First-principles data

bare Mo(110), surface Mo atom (bonded to 10 Mo, and to O of the adsorbate; 0.2 Å above the adsorbate-free surface's top heavy atom; one of 2 alike) beside intact adsorbed Mo(CO)6, coverage 0.89 per nm²
functional: r²SCAN on r²SCAN+rVV10 geometries
remark: partly dissociated, with a bond stretched by over 18%
ground-state partial charge on Mo from Bader analysis: 0.18 e
QTAIM charge of Mo in the presence of the core hole, including the hole's charge: -0.23 e